Q: What does hybrid DFT (HSE06) give for a Ge dangling bond (backed by three O) near the interface of nitrided GeO2 on Ge(001) (5.1 Å into the amorphous GeO2 from interface 1, total charge +1, reaction: Ge-H + H on an anion → bare Ge + H2) (remark: one path at one site in one model; not checked against measurements)?
A: The relative energy of the initial configuration (zero: isolated neutral dangling bond + gaseous H₂ + hole at the top of the Ge valence band) is -1.06 eV.